Relaxed structures from a DFT study of interstitial Zn in Ga7AlAs8 (F-43m)

They can include metastable forms and reference structures, such as a clean host or a free molecule. Learned potentials proposed many of the starting structures, and made any amorphous part.

A periodic cell (Al4As32Ga28Zn, charge +2), relaxed in r2SCAN:
65
Lattice="0 11.3396 0 -11.3396 0 0 0 0 11.3396" pbc="T T T"
Ga -8.516 2.82 0.001
Al -0.007 5.657 0.019
Al -5.68 11.328 0.018
Ga -0.002 11.328 0.003
As -7.11 1.401 1.413
As -1.408 1.401 1.436
As -9.933 4.229 1.413
As -4.216 4.204 1.387
As -7.118 7.11 1.399
As -1.41 7.103 1.404
As -9.929 9.918 1.432
As -4.235 9.926 1.406
Ga -5.672 2.738 2.842
Ga -0.001 2.832 2.844
Zn -5.68 5.622 2.835
Ga -8.594 5.666 2.846
Ga -2.758 5.668 2.834
Ga -11.337 8.492 2.837
Ga -5.668 8.579 2.839
Ga -8.507 11.332 2.843
Ga -2.845 11.338 2.838
As -1.411 9.924 4.231
As -9.952 1.381 4.252
As -4.246 1.395 4.283
As -7.139 4.199 4.301
As -1.419 4.227 4.271
As -9.942 7.091 4.284
As -4.245 7.093 4.292
As -7.109 9.92 4.273
Ga -2.835 2.82 5.688
Al -5.69 5.65 5.749
Ga -0.01 5.653 5.673
Ga -8.517 8.503 5.688
Ga -2.762 8.565 5.734
Ga -5.678 11.323 5.675
Al -0.019 11.318 5.696
Ga -8.599 2.727 5.762
As -7.075 1.393 7.113
As -1.423 1.41 7.097
As -4.246 4.233 7.1
As -9.937 4.256 7.109
As -7.107 7.091 7.101
As -1.411 7.067 7.101
As -9.928 9.914 7.098
As -4.264 9.917 7.099
Ga -5.668 2.833 8.514
Ga -0.006 2.816 8.514
Ga -8.505 5.665 8.514
Ga -2.847 5.664 8.504
Ga -5.672 8.489 8.504
Ga 0 8.501 8.513
Ga -8.523 11.328 8.517
Ga -2.836 11.335 8.508
As -9.932 1.406 9.933
As -4.278 1.39 9.924
As -7.107 4.229 9.922
As -1.41 4.268 9.911
As -9.943 7.058 9.926
As -4.238 7.098 9.92
As -7.069 9.924 9.912
As -1.417 9.922 9.92
Ga -2.754 2.746 11.252
Ga -5.668 5.661 11.264
Ga -2.826 8.511 11.334
Ga -8.574 8.566 11.259

A periodic cell (Al4As32Ga28Zn), relaxed in r2SCAN with forces of up to 0.13 eV/Å left:
65
Lattice="0 11.3396 0 -11.3396 0 0 0 0 11.3396" pbc="T T T"
Ga -0.005 0 0.005
As -7.152 1.347 1.331
As -1.418 1.426 1.419
As -4.263 4.244 1.385
As -9.92 4.254 1.399
As -7.088 7.093 1.424
As -1.384 7.112 1.386
As -9.922 9.919 1.41
As -4.241 9.93 1.403
Ga -5.77 2.749 2.736
Ga -11.316 2.832 2.83
Ga -8.534 5.678 2.825
Ga -2.805 5.734 2.806
Ga -11.329 8.516 2.836
Ga -5.672 8.54 2.829
Ga -8.533 11.325 2.844
Ga -2.829 11.333 2.829
Zn -4.234 4.171 4.243
As -7.116 4.253 4.229
As -7.092 9.939 4.245
As -1.403 9.93 4.242
As -9.925 1.41 4.254
As -4.255 1.406 4.256
As -1.383 4.243 4.265
As -9.928 7.098 4.255
As -4.272 7.141 4.27
Ga -5.68 0 5.682
Ga -8.514 2.838 5.661
Ga -11.325 5.677 5.686
Al -5.694 5.682 5.692
Ga -8.501 8.514 5.667
Ga -2.831 8.54 5.671
Al -11.306 11.306 5.666
Ga -2.734 2.746 5.772
As -7.093 1.429 7.091
As -9.907 4.263 7.093
As -4.229 4.252 7.116
As -7.094 7.108 7.094
As -1.426 7.093 7.088
As -9.907 9.911 7.092
As -4.244 9.939 7.095
As -1.329 1.345 7.154
Ga -11.303 2.841 8.522
Ga -5.661 2.835 8.512
Ga -8.509 5.679 8.511
Ga -2.824 5.677 8.533
Ga -11.333 8.5 8.501
Ga -5.666 8.512 8.502
Ga -8.501 11.338 8.502
Ga -2.843 11.325 8.535
As -9.923 1.404 9.925
As -4.254 1.41 9.926
As -7.089 4.262 9.907
As -1.4 4.253 9.921
As -9.924 7.087 9.925
As -4.253 7.098 9.929
As -7.09 9.91 9.908
As -1.408 9.917 9.923
Ga -8.52 2.842 11.304
Ga -2.831 2.832 11.317
Al -11.328 5.66 11.328
Ga -5.684 5.677 11.326
Ga -8.502 8.502 11.334
Ga -2.835 8.514 11.33
Al -5.666 11.306 11.307

A periodic cell (Al4As32Ga28Zn, charge +1, atomic moments summing to 0.6 μB), relaxed in r2SCAN with forces of up to 0.10 eV/Å left:
65
Lattice="0 11.3396 0 -11.3396 0 0 0 0 11.3396" pbc="T T T"
Ga 0.001 -0.001 0
As -7.157 1.344 1.343
As -1.412 1.421 1.413
As -9.915 4.255 1.415
As -4.254 4.251 1.405
As -7.091 7.098 1.417
As -1.356 7.141 1.357
As -9.919 9.922 1.41
As -4.244 9.926 1.416
Ga -5.772 2.741 2.728
Ga -2.822 0.001 2.822
Ga -11.324 2.827 2.822
Ga -8.511 5.682 2.824
Ga -2.763 5.767 2.762
Ga -11.32 8.523 2.844
Ga -5.674 8.52 2.825
Ga -8.531 11.323 2.853
As -7.091 4.247 4.242
Zn -4.223 4.178 4.23
As -7.086 9.926 4.25
As -1.416 9.926 4.244
As -9.928 1.416 4.258
As -4.256 1.412 4.257
As -1.404 4.25 4.255
As -9.923 7.086 4.253
As -4.262 7.099 4.263
Ga -8.51 2.828 5.674
Ga -11.334 5.685 5.686
Al -5.724 5.713 5.724
Ga -8.51 8.514 5.665
Ga -2.825 8.52 5.674
Al -11.315 11.308 5.662
Ga -5.687 11.337 5.688
Ga -2.725 2.737 5.774
As -7.095 1.42 7.095
As -4.24 4.246 7.09
As -9.917 4.259 7.085
As -7.116 7.12 7.117
As -1.417 7.098 7.091
As -9.911 9.917 7.089
As -4.249 9.926 7.087
As -1.339 1.342 7.16
Ga -11.311 2.846 8.524
Ga -5.673 2.827 8.51
Ga -8.515 5.669 8.515
Ga -2.823 5.682 8.511
Ga -11.329 8.507 8.505
Ga -5.665 8.514 8.511
Ga -8.506 11.335 8.507
Ga -2.852 11.322 8.531
As -9.923 1.409 9.924
As -4.257 1.416 9.929
As -7.084 4.258 9.917
As -1.415 4.255 9.916
As -9.924 7.086 9.924
As -4.253 7.085 9.924
As -7.088 9.917 9.912
As -1.409 9.921 9.921
Ga -8.522 2.846 11.312
Ga -2.822 2.827 11.325
Al -11.321 5.651 11.321
Ga -5.686 5.685 11.334
Ga -8.505 8.507 11.329
Ga -2.844 8.522 11.32
Al -5.662 11.309 11.317

A periodic cell (Al4As32Ga28Zn, charge +1, atomic moments summing to 0.6 μB), relaxed in r2SCAN:
65
Lattice="0 11.3396 0 -11.3396 0 0 0 0 11.3396" pbc="T T T"
Zn -9.86 1.382 1.399
As -7.058 1.411 1.392
As -1.435 1.413 1.385
As -4.243 4.246 1.387
As -9.913 4.278 1.386
As -7.078 7.087 1.385
As -1.407 7.088 1.387
As -9.911 9.894 1.389
As -4.239 9.923 1.384
Ga -5.653 2.846 2.824
Ga -8.486 5.682 2.82
Ga -2.836 5.68 2.797
Ga -5.622 8.474 2.793
Ga -0.007 8.493 2.825
Ga -2.838 11.326 2.823
Ga -0.064 2.899 2.865
Ga -8.404 11.232 2.904
As -9.916 1.402 4.24
As -4.244 1.418 4.231
As -7.079 4.255 4.228
As -9.914 7.084 4.232
As -4.243 7.067 4.23
As -1.418 9.913 4.229
As -1.448 4.294 4.266
As -7.006 9.85 4.279
Ga -8.484 2.837 5.643
Al -5.664 5.663 5.645
Ga -2.835 8.496 5.639
Al -0.009 11.317 5.649
Ga -2.838 2.828 5.657
Ga -11.33 5.68 5.66
Ga -8.503 8.482 5.662
Ga -5.636 11.336 5.663
As -7.071 1.415 7.054
As -1.409 1.414 7.051
As -9.911 4.247 7.054
As -4.239 4.258 7.055
As -7.072 7.083 7.059
As -1.418 7.083 7.056
As -9.912 9.917 7.052
As -4.242 9.911 7.066
Ga -2.837 0.002 8.457
Ga -5.636 2.825 8.452
Ga -0.009 2.844 8.456
Ga -8.505 5.683 8.453
Ga -2.828 5.669 8.477
Ga -11.324 8.484 8.45
Ga -5.663 8.501 8.479
Ga -8.487 11.328 8.452
As -7.023 4.299 9.839
As -1.45 9.87 9.842
As -9.919 1.412 9.864
As -4.253 1.403 9.888
As -1.411 4.251 9.888
As -9.919 7.076 9.888
As -4.244 7.085 9.895
As -7.081 9.922 9.883
Ga -8.427 2.916 11.222
Ga -0.069 11.267 11.238
Ga -2.843 2.839 11.284
Ga -5.644 5.681 11.324
Al -0.009 5.676 11.299
Ga -8.483 8.489 11.282
Ga -2.838 8.49 11.321
Al -5.658 11.319 11.299

A periodic cell (Al4As32Ga28Zn, charge +1, atomic moments summing to 0.6 μB), relaxed in r2SCAN with forces of up to 0.12 eV/Å left:
65
Lattice="0 11.3396 0 -11.3396 0 0 0 0 11.3396" pbc="T T T"
As -4.194 9.869 1.348
As -7.116 1.445 1.356
As -1.396 1.43 1.381
As -9.926 4.262 1.403
As -4.225 4.253 1.38
As -7.092 7.067 1.373
As -1.384 7.053 1.403
As -9.926 9.903 1.379
Ga -11.33 2.835 2.817
Ga -5.663 2.895 2.807
Ga -8.496 5.664 2.811
Ga -2.82 5.659 2.817
Ga -5.65 8.419 2.807
Ga -11.332 8.497 2.808
Ga -8.576 11.336 2.819
Zn -5.684 11.298 2.814
Ga -2.756 11.329 2.803
As -1.408 4.243 4.231
As -7.09 4.258 4.244
As -9.932 7.062 4.22
As -4.231 7.056 4.25
As -1.396 9.902 4.243
As -9.935 1.42 4.251
As -4.214 1.435 4.254
As -7.129 9.862 4.282
Ga -8.5 2.831 5.651
Ga -2.772 2.864 5.724
Al -5.661 5.655 5.658
Ga 0.001 5.654 5.655
Ga -8.567 8.414 5.721
Ga -2.823 8.491 5.65
Al -11.331 11.323 5.659
Ga -5.665 11.329 5.727
As -7.088 1.425 7.084
As -1.392 1.395 7.082
As -9.915 4.244 7.067
As -4.243 4.252 7.074
As -7.066 7.064 7.082
As -1.406 7.081 7.066
As -9.916 9.922 7.08
As -4.228 9.903 7.084
Ga -11.334 2.829 8.481
Ga -5.657 2.835 8.49
Ga -8.503 5.659 8.49
Ga -2.824 5.661 8.474
Ga -11.33 8.495 8.488
Ga -5.661 8.497 8.488
Ga -8.494 11.332 8.491
Ga -2.823 11.333 8.495
As -9.934 1.401 9.886
As -4.242 1.416 9.898
As -7.078 4.247 9.899
As -1.404 4.251 9.891
As -9.922 7.071 9.901
As -4.249 7.058 9.883
As -7.079 9.911 9.899
As -1.406 9.911 9.899
Ga -2.818 2.834 11.296
Ga -8.579 2.879 11.266
Al -11.329 5.652 11.318
Ga -5.662 5.655 11.313
Ga -2.763 8.395 11.262
Ga -8.503 8.492 11.298
Al -5.653 11.332 11.284
Ga 0.001 11.329 11.315

A periodic cell (Al4As32Ga28Zn), relaxed in r2SCAN with forces of up to 0.11 eV/Å left:
65
Lattice="0 11.3396 0 -11.3396 0 0 0 0 11.3396" pbc="T T T"
As -7.098 1.419 1.392
As -1.356 1.359 1.36
As -9.907 4.265 1.401
As -4.298 4.299 1.371
As -7.1 7.116 1.421
As -1.403 7.101 1.402
As -9.886 9.902 1.424
As -4.251 9.909 1.39
Ga -8.499 0.01 2.828
Ga -11.296 2.842 2.824
Ga -5.727 2.833 2.836
Zn -2.81 2.821 2.821
Ga -8.514 5.688 2.836
Ga -2.827 5.711 2.826
Ga -11.322 8.494 2.838
Ga -5.658 8.506 2.828
Ga -2.837 11.28 2.835
As -7.095 9.91 4.228
As -1.393 9.911 4.249
As -9.924 1.406 4.263
As -4.304 1.366 4.302
As -7.098 4.278 4.25
As -1.369 4.302 4.3
As -9.925 7.083 4.263
As -4.262 7.084 4.265
Ga -8.5 2.841 5.66
Ga -2.838 2.832 5.726
Al -5.68 5.674 5.681
Ga -8.508 8.5 5.663
Ga -2.826 8.508 5.66
Al -11.336 11.328 5.679
Ga -5.733 11.271 5.735
Ga -11.303 5.701 5.771
As -7.093 1.441 7.095
As -1.393 1.418 7.097
As -9.889 4.246 7.105
As -4.249 4.277 7.097
As -7.087 7.099 7.086
As -1.419 7.116 7.101
As -9.909 9.922 7.083
As -4.227 9.912 7.098
Ga -8.505 0.003 8.504
Ga -2.827 0.011 8.502
Ga -11.321 2.829 8.514
Ga -5.658 2.842 8.502
Ga -8.503 5.677 8.504
Ga -2.836 5.687 8.513
Ga -11.33 8.503 8.501
Ga -5.665 8.501 8.507
As -9.924 1.402 9.924
As -4.262 1.408 9.926
As -7.102 4.247 9.891
As -1.402 4.266 9.908
As -9.923 7.085 9.925
As -4.265 7.081 9.924
As -7.086 9.922 9.91
As -1.42 9.902 9.888
Ga -8.514 2.83 11.32
Ga -2.821 2.841 11.299
Al -11.336 5.672 11.337
Ga -5.769 5.699 11.307
Ga -8.5 8.503 11.332
Ga -2.838 8.492 11.318
Ga -11.296 11.225 11.298
Al -5.68 11.329 11.335

A periodic cell (Al4As32Ga28Zn), relaxed in r2SCAN with forces of up to 0.11 eV/Å left:
65
Lattice="0 11.3396 0 -11.3396 0 0 0 0 11.3396" pbc="T T T"
Ga -11.337 0.023 0.014
Ga -8.51 2.811 0.02
Ga -5.644 5.675 0.019
Al -0.008 5.664 0.006
Ga -8.498 8.511 0.003
Ga -2.856 8.502 0.016
Al -5.682 11.331 0.008
As -7.083 1.416 1.425
As -1.426 1.417 1.415
As -9.916 4.247 1.4
As -4.252 4.242 1.416
As -7.08 7.093 1.414
As -1.425 7.095 1.401
As -9.918 9.93 1.413
As -4.256 9.928 1.42
Ga -8.511 0.009 2.827
Ga -11.331 2.816 2.803
Ga -5.675 2.839 2.838
Ga -8.508 5.663 2.806
Ga -2.856 5.68 2.805
Ga -5.659 8.5 2.825
Ga -0.013 8.507 2.805
Ga -2.836 11.338 2.835
As -9.931 1.408 4.244
As -4.261 1.411 4.246
As -1.475 4.196 4.178
As -7.092 4.26 4.248
As -9.942 7.075 4.203
As -4.264 7.08 4.246
As -7.07 9.939 4.231
As -1.415 9.923 4.248
Ga -0.084 5.595 5.585
Ga -8.483 8.537 5.643
Ga -5.664 0.005 5.673
Al -0.015 0.016 5.671
Ga -8.5 2.817 5.651
Ga -2.86 2.813 5.673
Al -5.659 5.657 5.674
Ga -2.855 8.51 5.652
As -7.075 1.423 7.08
As -1.424 1.43 7.079
As -9.918 4.232 7.082
As -4.242 4.25 7.08
Zn -9.926 7.044 7.103
As -7.04 7.078 7.106
As -1.438 7.092 7.08
As -4.248 9.934 7.082
As -9.932 9.976 7.103
Ga -8.5 0.031 8.511
Ga -2.852 0.031 8.5
Ga -5.633 2.813 8.497
Ga -0.004 2.829 8.505
Ga -2.842 5.67 8.504
Ga -5.643 8.51 8.512
Ga -8.418 5.588 8.588
Ga -0.067 8.58 8.569
As -9.92 1.427 9.928
As -4.262 1.405 9.938
As -1.418 4.254 9.917
As -9.925 7.083 9.939
As -4.245 7.092 9.929
As -7.086 9.925 9.913
As -7.011 4.189 9.977
As -1.468 9.986 9.968
Ga -2.835 2.834 11.33

A periodic cell (Al4As32Ga28Zn, charge +2), relaxed in r2SCAN with forces of up to 0.10 eV/Å left:
65
Lattice="0 11.3396 0 -11.3396 0 0 0 0 11.3396" pbc="T T T"
As -7.105 1.422 1.388
As -1.383 1.403 1.352
As -9.909 4.295 1.373
As -4.287 4.315 1.382
As -7.098 7.114 1.403
As -1.404 7.122 1.381
As -9.912 9.931 1.408
As -4.272 9.932 1.385
Ga -8.517 0.029 2.821
Zn -2.831 2.832 2.8
Ga -11.253 2.856 2.801
Ga -5.759 2.855 2.82
Ga -8.503 5.684 2.812
Ga -2.837 5.785 2.823
Ga -5.667 8.52 2.815
Ga -0.01 8.531 2.81
Ga -2.841 11.281 2.814
As -7.109 4.287 4.247
As -9.918 7.117 4.21
As -7.111 9.922 4.215
As -1.412 9.933 4.245
As -9.933 1.416 4.254
As -4.302 1.392 4.272
As -1.4 4.295 4.254
As -4.282 7.113 4.26
Ga -8.519 2.853 5.641
Ga -2.845 8.525 5.643
Al -0.011 0.009 5.663
Ga -2.846 2.85 5.729
Al -5.692 5.69 5.662
Ga -11.268 5.761 5.712
Ga -8.516 8.519 5.664
Ga -5.763 11.266 5.734
As -1.415 1.422 7.082
As -7.108 1.451 7.077
As -9.919 4.262 7.077
As -4.276 4.283 7.077
As -7.097 7.108 7.07
As -1.433 7.115 7.068
As -9.929 9.94 7.066
As -4.242 9.929 7.087
Ga -8.514 0.007 8.483
Ga -2.846 0.03 8.497
Ga -5.668 2.849 8.488
Ga -0.014 2.858 8.48
Ga -8.513 5.7 8.486
Ga -2.838 5.685 8.474
Ga -11.334 8.52 8.48
Ga -5.69 8.522 8.488
As -4.282 1.419 9.911
As -9.917 1.457 9.888
As -7.102 4.258 9.887
As -1.407 4.294 9.886
As -9.932 7.105 9.904
As -4.235 7.119 9.889
As -7.096 9.941 9.899
As -1.434 9.928 9.888
Ga -2.841 2.864 11.238
Ga -5.74 5.763 11.232
Ga -11.262 11.281 11.235
Al -5.692 0.006 11.322
Ga -8.503 2.854 11.323
Al -0.003 5.696 11.313
Ga -8.509 8.52 11.307
Ga -2.837 8.528 11.327

A periodic cell (Al4As32Ga28Zn, charge +1, atomic moments summing to 0.6 μB), relaxed in r2SCAN with forces of up to 0.18 eV/Å left:
65
Lattice="0 11.3396 0 -11.3396 0 0 0 0 11.3396" pbc="T T T"
Ga -8.489 2.826 0.003
Ga -2.83 2.813 0.007
Al -11.33 5.65 0.015
Ga -5.668 5.651 0.018
Ga -8.487 8.488 0.009
Ga -2.815 8.495 0.001
Ga -11.331 11.331 0.012
Al -5.663 11.325 0.005
As -7.068 1.416 1.415
As -1.403 1.409 1.423
As -9.916 4.226 1.409
As -4.239 4.238 1.421
As -7.076 7.077 1.429
As -1.412 7.07 1.416
As -9.893 9.925 1.413
As -4.255 9.897 1.395
Ga -8.484 0.008 2.827
Ga -2.922 0.045 2.78
Ga -11.322 2.815 2.838
Ga -5.661 2.83 2.838
Ga -8.454 5.583 2.799
Ga -2.827 5.659 2.832
Ga -11.327 8.504 2.786
Ga -5.656 8.492 2.834
As -1.413 4.23 4.239
As -9.891 7.04 4.238
As -4.262 7.053 4.246
As -7.061 9.929 4.235
As -1.457 9.952 4.213
As -9.907 1.4 4.253
As -4.262 1.425 4.269
As -7.065 4.229 4.265
Al -11.322 0.011 5.669
Ga -8.49 2.81 5.67
Ga -2.814 2.817 5.671
Ga -11.338 5.574 5.698
Al -5.664 5.649 5.679
Ga -8.425 8.493 5.663
Ga -2.904 8.481 5.679
Zn -0.047 8.471 5.693
Ga -5.662 11.33 5.679
As -7.075 1.404 7.092
As -1.403 1.404 7.091
As -9.889 4.222 7.106
As -4.25 4.22 7.075
As -7.065 7.066 7.102
As -9.857 9.945 7.123
As -4.25 9.928 7.109
As -1.463 7.014 7.163
Ga -2.822 0.003 8.513
Ga -11.328 2.817 8.507
Ga -5.658 2.813 8.515
Ga -8.484 5.656 8.515
Ga -5.658 8.495 8.512
Ga -8.442 0.038 8.594
Ga -2.912 5.569 8.6
Ga -11.312 8.483 8.587
As -9.922 1.421 9.946
As -4.246 1.4 9.934
As -7.07 4.238 9.926
As -1.389 4.223 9.942
As -4.261 7.087 9.949
As -7.059 9.899 9.945
As -1.41 9.926 9.933
As -9.895 7.052 9.952

A periodic cell (Al4As32Ga28Zn), relaxed in r2SCAN:
65
Lattice="0 11.3396 0 -11.3396 0 0 0 0 11.3396" pbc="T T T"
Al -5.695 0.002 0.002
Al -0.022 5.679 0.022
As -7.073 1.386 1.431
As -1.445 1.405 1.403
As -9.887 4.184 1.367
As -4.292 4.25 1.395
As -7.104 7.099 1.412
As -1.516 7.161 1.364
As -9.929 9.936 1.409
As -4.313 9.962 1.435
Ga -2.86 0.006 2.833
Ga -5.686 2.835 2.831
Ga -0.014 2.77 2.843
Ga -8.49 5.668 2.829
Ga -2.927 5.681 2.834
Zn -0.009 5.702 2.797
Ga -5.707 8.52 2.849
Ga -0.023 8.553 2.828
Ga -8.509 11.332 2.848
As -4.285 1.41 4.245
As -9.929 1.394 4.272
As -1.48 4.215 4.292
As -7.093 4.25 4.262
As -9.906 7.129 4.303
As -4.299 7.102 4.269
As -7.119 9.915 4.275
As -1.444 9.94 4.264
Al -0.02 0.001 5.69
Ga -8.516 2.832 5.671
Ga -2.909 2.784 5.727
Al -5.697 5.677 5.689
Ga -0.025 5.666 5.738
Ga -2.86 8.514 5.671
Ga -5.698 11.337 5.668
Ga -8.503 8.535 5.776
As -7.1 1.42 7.09
As -1.424 1.418 7.104
As -9.919 4.249 7.108
As -4.277 4.271 7.101
As -7.093 7.086 7.117
As -1.445 7.11 7.106
As -9.954 9.94 7.118
As -4.273 9.933 7.089
Ga -2.854 0.004 8.511
Ga -5.687 2.84 8.511
Ga -0.012 2.839 8.513
Ga -8.515 5.668 8.533
Ga -2.854 5.678 8.514
Ga -5.69 8.508 8.501
Ga -0.025 8.511 8.534
Ga -8.523 11.338 8.499
As -9.945 1.388 9.899
As -4.277 1.416 9.926
As -7.116 4.228 9.93
As -1.43 4.262 9.93
As -9.947 7.083 9.941
As -4.302 7.088 9.903
As -7.104 9.928 9.918
As -1.458 9.922 9.929
Ga -8.488 2.712 11.318
Ga -2.854 2.836 11.329
Ga -5.714 5.665 11.325
Ga -8.52 8.511 11.33
Ga -2.982 8.563 11.311
Ga -0.03 11.329 11.329

A periodic cell (Al4As32Ga28Zn), relaxed in r2SCAN with forces of up to 0.11 eV/Å left:
65
Lattice="0 11.3396 0 -11.3396 0 0 0 0 11.3396" pbc="T T T"
Ga -2.816 2.851 0.017
Al -11.332 5.68 0.035
Ga -8.479 8.518 0.017
Ga -2.811 8.514 0.012
Al -5.648 11.336 0.033
Ga -8.47 2.84 0.073
Ga -5.612 5.722 0.139
Ga -0.041 11.293 0.086
As -9.892 4.283 1.443
As -1.394 7.111 1.438
As -4.218 9.933 1.435
As -7.037 1.43 1.456
As -1.406 1.454 1.453
As -4.203 4.257 1.464
As -7.073 7.133 1.464
As -9.88 9.927 1.452
Ga -8.478 0.022 2.856
Ga -2.819 0.015 2.86
Ga -5.633 2.844 2.879
Ga -11.306 2.857 2.854
Ga -8.493 5.697 2.868
Ga -2.815 5.691 2.856
Ga -11.317 8.515 2.862
Ga -5.639 8.521 2.858
As -1.415 4.262 4.242
As -7.069 9.92 4.246
As -9.916 1.417 4.279
As -4.237 1.413 4.282
As -7.061 4.278 4.267
As -9.918 7.095 4.279
As -4.238 7.094 4.28
As -1.398 9.935 4.266
Ga -2.823 2.841 5.671
Ga -8.485 2.856 5.658
Al -5.652 5.681 5.693
Ga -0.098 5.726 5.656
Ga -8.486 8.505 5.671
Ga -2.819 8.519 5.687
Ga -5.621 11.25 5.668
Al -11.331 11.338 5.692
As -7.025 1.386 7.066
As -1.407 1.431 7.088
As -9.967 4.323 7.059
As -4.218 4.276 7.094
As -7.055 7.113 7.098
As -1.422 7.134 7.119
As -9.899 9.921 7.084
As -4.205 9.916 7.119
Ga -2.815 0.023 8.52
Ga -0.043 2.848 8.535
Zn -8.489 2.888 8.521
Ga -5.613 2.86 8.52
Ga -8.481 5.727 8.519
Ga -2.832 5.698 8.532
Ga -11.309 8.52 8.52
Ga -5.635 8.506 8.536
Ga -8.486 11.296 8.528
As -1.417 4.29 9.947
As -7.048 9.921 9.945
As -1.402 9.931 9.918
As -9.937 1.382 9.999
As -4.239 1.418 9.957
As -7.011 4.324 9.996
As -9.916 7.095 9.959
As -4.237 7.097 9.96

A periodic cell (Al4As32Ga28Zn), relaxed in r2SCAN:
65
Lattice="0 11.3396 0 -11.3396 0 0 0 0 11.3396" pbc="T T T"
Ga -0.003 11.329 0.007
As -7.096 1.397 1.399
As -1.393 1.393 1.427
As -9.937 4.24 1.4
As -4.201 4.184 1.372
As -7.146 7.129 1.377
As -1.415 7.092 1.413
As -9.939 9.939 1.427
As -4.244 9.919 1.414
Ga -11.338 2.828 2.834
Ga -5.676 2.765 2.847
Ga -8.568 5.658 2.848
Zn -5.669 5.652 2.83
Ga -2.811 5.672 2.837
Ga -5.661 8.521 2.838
Ga -0.014 8.514 2.843
Ga -8.507 11.335 2.835
Ga -2.822 11.321 2.842
As -9.956 1.379 4.241
As -4.234 1.393 4.264
As -7.156 4.178 4.319
As -1.418 4.238 4.262
As -9.941 7.101 4.263
As -4.215 7.118 4.335
As -7.097 9.915 4.261
As -1.418 9.918 4.263
Ga -8.589 2.744 5.737
Ga -2.83 2.821 5.683
Al -5.688 5.646 5.713
Ga -0.001 5.665 5.674
Ga -8.514 8.504 5.683
Ga -5.67 11.332 5.674
Al -0.016 11.319 5.682
Ga -2.795 8.539 5.771
As -7.072 1.398 7.106
As -1.412 1.412 7.097
As -4.238 4.246 7.096
As -9.935 4.262 7.104
As -7.088 7.096 7.095
As -1.391 7.078 7.108
As -9.924 9.922 7.096
As -4.256 9.942 7.107
Ga -5.663 2.831 8.505
Ga -0.007 2.831 8.517
Ga -8.504 5.673 8.505
Ga -2.824 5.66 8.517
Ga -11.337 8.496 8.511
Ga -5.676 8.512 8.516
Ga -8.505 11.326 8.518
Ga -2.839 11.336 8.51
As -9.928 1.407 9.923
As -4.272 1.382 9.906
As -7.095 4.241 9.922
As -1.425 4.236 9.928
As -9.952 7.063 9.907
As -4.247 7.089 9.92
As -7.1 9.909 9.93
As -1.416 9.919 9.921
Ga -2.802 2.718 11.302
Ga -8.513 2.823 11.335
Ga -5.665 5.668 11.316
Al -0.021 5.654 11.335
Ga -8.612 8.527 11.306
Ga -2.831 8.505 11.336
Al -5.681 11.313 11.335
